reaction MoO(acac)2* → MoO(acac)* + acac* on Mo(111), acac: acetylacetonate by rev-vdW-DF2 (remark: the saddle has no imaginary mode on a rigid slab; the barrier may be far too high, as the path may not begin at the reactant's lowest pose; DFT didn't follow the whole path) → transition-state Mo–O bond length for the bond being broken 2.37 Å, net QTAIM charge on the adsorbate in the transition state -3.26 e, zero-point energy correction to the forward activation energy -0.07 eV